compound; symmetry; experiment; theory; formation energy from the elements [eV per atom]
monoclinic Dy2BC; #12; -; r2SCAN; -0.55
tetragonal NaGdPd2F8 (sodium gadolinium palladium fluoride); #97; -; r2SCAN; -2.66
orthorhombic Rb5AsS4Br2; #38; -; r2SCAN+rVV10; -1.30
cubic ordered Ga0.875Al0.125P; #216; -; r2SCAN; -0.55
SrNb2O6; Pbcn; -; HSE06; -2.96
trigonal Ba6Mo3O14 (barium molybdenum oxide); #143; -; r2SCANh; -2.68
orthorhombic intermetallic Na3Ag2In9; #71; -; r2SCAN; -0.17
tetragonal ordered Mg0.4Cd0.2Zn0.4Se; #119; -; r2SCAN; -1.07
Y4SbSe3; I4/mmm; -; r2SCAN; -1.85
trigonal Zr2NbC3 (zirconium niobium carbide); #164; -; r2SCAN; -0.90
orthorhombic ordered ScSe0.75S0.25; #65; -; r2SCAN+rVV10; -1.92
SrPdIn6; P4/mmm; -; r2SCAN+rVV10; -0.43
Sc2ZrCo; Pnma; -; PBEsol; -0.22
monoclinic NaBi2FeO6 (sodium bismuth iron oxide); #4; -; r2SCAN+U; -1.42
monoclinic intermetallic Fe7Al3; #12; -; r2SCAN; -0.17
cubic Hf3Ni3Sb4 (hafnium nickel antimonide); #220; -; PBEsol; -0.63
monoclinic ordered ZnSnSb1.5As0.5; #5; -; r2SCAN; -0.14
CdZn3Se4; I-42m; -; r2SCAN; -0.82
hexagonal intermetallic ScHf3; #194; -; r2SCAN; 0.01
tetragonal Ca2Zn3TeS4; #119; -; HSE06; -1.21
VO; Pmmn; VO (Fm-3m): formation enthalpy = -431 kJ/mol (298 K); r2SCAN+U; -2.12
tetragonal SrSmFeO4 (strontium samarium iron oxide); #107; -; HSE06; -2.72
tetragonal Co5Al4Ge (cobalt aluminum germanide); #123; -; r2SCAN; -0.41
monoclinic Y6P5 (yttrium phosphide); #12; -; r2SCAN; -1.71